Calculated properties

According to GGA-PBE, a (110) slab of gallium antimonide GaSb (space group P4/mmm, #123) (5.8 Å film) has a mean nearest-neighbour distance of 2.809 Å, a distance between the top and bottom atomic planes of the slab of 3.808 Å and a smallest interatomic separation of 2.800 Å.
At the GGA-PBEsol level, a (010) slab of cobalt copper silicide CoCuSi2 (space group Pmc21, #26) (17.0 Å film) shows a mean nearest-neighbour distance of 2.290 Å, a distance between the top and bottom atomic planes of the slab of 15.76 Å and a smallest interatomic separation of 2.241 Å.
According to GGA-PBEsol, As1 Nb2 P1 (010) (space group Pc, #7) (14.3 Å film) has a mean nearest-neighbour distance of 2.510 Å, a distance between the top and bottom atomic planes of the slab of 13.48 Å and a smallest interatomic separation of 2.385 Å.
At the GGA-PBE level, tetragonal GeO2 (001) (8.7 Å film) shows a mean nearest-neighbour distance of 1.839 Å, a distance between the top and bottom atomic planes of the slab of 7.654 Å and a smallest interatomic separation of 1.809 Å.
According to GGA-PBEsol, δ-TiN (001) (8.4 Å film) has a mean nearest-neighbour distance of 2.034 Å, a distance between the top and bottom atomic planes of the slab of 6.410 Å and a smallest interatomic separation of 1.966 Å.
At the GGA-PBE level, K1 Sb1 Se2 (001) (space group P2/c, #13) (6.3 Å film) shows a mean nearest-neighbour distance of 2.756 Å, a distance between the top and bottom atomic planes of the slab of 3.442 Å and a smallest interatomic separation of 2.502 Å.
According to GGA-PBE, hcp Cd (10-11) (11.9 Å film) has a mean nearest-neighbour distance of 3.004 Å and a smallest interatomic separation of 3.004 Å.
According to GGA-PBE, a (101) slab of molybdenum nitride MoN (space group I4/mmm, #139) (11.0 Å film) has a mean nearest-neighbour distance of 1.993 Å, a distance between the top and bottom atomic planes of the slab of 9.972 Å and a smallest interatomic separation of 1.820 Å.